First-principles data

Formula & Case & Theory & Remark & Result \\
\hline
O-deficient monoclinic Hf$_{0.5}$Zr$_{0.5}$O$_2$ (P21/c) with 6.25% of O sites vacant and uncompensated & stress-free, Hf$_{16}$Zr$_{16}$O$_{60}$ SQS supercell, one configuration & r2SCAN+rVV10 & - & mean BEC of Hf 5.33 e; mean BEC of Zr 4.77 e; mean BEC of O -2.69 e \\
noncentrosymmetric orthorhombic Pca2₁ polymorph of Hf$_{0.5}$Zr$_{0.5}$O$_2$ & (101)-oriented film at -1% biaxial strain, single Hf$_{16}$Zr$_{16}$O$_{64}$ special quasirandom structure & r2SCAN+rVV10 & - & mean BEC of Hf 5.25 e; mean BEC of Zr 5.33 e; mean BEC of O -2.64 e \\
polar orthorhombic (Pca21) HfO2 & (111) film at +3% biaxial strain & r2SCAN+rVV10 & - & mean BEC of Hf 5.20 e; mean BEC of O -2.60 e \\
ferroelectric orthorhombic (Pca2_1) Hf$_{0.25}$Zr$_{0.75}$O$_2$ with 4.69% uncompensated oxygen vacancies (per O site) & stress-free, Zr$_{24}$Hf$_8$O$_{61}$ SQS supercell, one configuration & r2SCAN+rVV10 & - & mean BEC of Hf 5.41 e; mean BEC of Zr 5.14 e; mean BEC of O -2.73 e \\
monoclinic (P21/c) Hf0.25Zr0.75O2 with uncompensated vacancies on 1.56% of the O sites & stress-free, one quasi-random Zr24Hf8O63 cell & r2SCAN+rVV10 & - & mean BEC of Hf 5.25 e; mean BEC of Zr 5.21 e; mean BEC of O -2.65 e \\
ferroelectric orthorhombic (Pca2_1) Hf$_{0.75}$Zr$_{0.25}$O$_2$ with 6.25% uncompensated oxygen vacancies (per O site) & stress-free, Hf$_{24}$Zr$_8$O$_{60}$ SQS supercell, one configuration & r2SCAN+rVV10 & - & mean BEC of Hf 5.24 e; mean BEC of Zr 4.67 e; mean BEC of O -2.72 e \\
tetragonal (P42/nmc) HfO$_2$ with uncompensated O vacancies on 4.69% of the O sites & fully relaxed Hf$_{32}$O$_{61}$ supercell & r2SCAN+rVV10 & the cell is held, and may deform if free & mean BEC of Hf 5.14 e; mean BEC of O -2.70 e \\
polar orthorhombic (Pca21) Hf0.5Zr0.5O2 with uncompensated vacancies on 3.12% of the O sites & (001) film at 0% biaxial strain, one quasi-random Hf16Zr16O62 cell & r2SCAN+rVV10 & - & mean BEC of Hf 5.29 e; mean BEC of Zr 5.12 e; mean BEC of O -2.69 e \\
monoclinic (P21/c) Hf0.75Zr0.25O2 & stress-free, one quasi-random Hf24Zr8O64 cell & r2SCAN+rVV10 & - & mean BEC of Hf 5.16 e; mean BEC of Zr 5.23 e; mean BEC of O -2.59 e \\
ferroelectric orthorhombic (Pca2_1) HfO$_2$ with 1.56% uncompensated oxygen vacancies (per O site) & (111) film, ε$_{biaxial}$ = -2%, Hf$_{32}$O$_{63}$ per cell & r2SCAN+rVV10 & - & mean BEC of Hf 5.17 e; mean BEC of O -2.63 e \\
monoclinic (P21/c) HfO2 with uncompensated vacancies on 3.12% of the O sites & clamped to the polar phase's (001) plane at 0% biaxial strain, in its own lowest orientation, Hf32O62 cell & r2SCAN+rVV10 & - & mean BEC of Hf 5.05 e; mean BEC of O -2.61 e \\